First-principles data

Compound  Space group  System  Functional  ¹⁷O A_iso [MHz]  ¹⁷O anisotropic hfi parameter (A∥ − a)/2 [MHz]  eQV_zz/h at the ¹⁷O nucleus [MHz]  Asymmetry parameter of the electric-field-gradient (EFG) tensor  Spin-up minus spin-down electron count in the atom's Voronoi cell [electrons]  Local s-channel spin population (PAW-sphere projection) [electrons]
rutile TiO2  P42/mnm, #136  substitutional chromium impurity at the titanium site (CrTi), charge +1, spin 1/2, about C1 symmetry, nucleus: O with 1 Cr at 1.84 Å and 2 Ti at 2.01 to 2.06 Å, 1.84 Å from the atom with the most spin  DFT-HSE06  4.44  -9.13  -3.30  0.21  -0.009  -0.001